Simulation summary

cubic Al6Mn2YLa in Fm-3m by WC → mean density of states in a window of roughly ±0.2 eV centred on E_F 0.380 states/eV per atom
orthorhombic HgBeGe2N4 in C222 by mBEEF → mean density of states in a window of roughly ±0.2 eV centred on E_F 0.170 states/eV per atom
FeTa2Ga2 in P4/mbm by MS-PBEl → mean density of states in a window of roughly ±0.2 eV centred on E_F 0.414 states/eV per atom, spin polarization near the Fermi level 16.63 %, maximum atom-resolved spin moment 2.198 μB
Pt2ZnIn2 in P-3m1, at 8 GPa by r2SCAN → mean density of states in a window of roughly ±0.2 eV centred on E_F 0.264 states/eV per atom, arithmetic mean of the Voigt and Reuss shear moduli 54.28 GPa, Hill-averaged Young's modulus 147.5 GPa, C11 227.2 GPa, C12 149.9 GPa, C13 129.6 GPa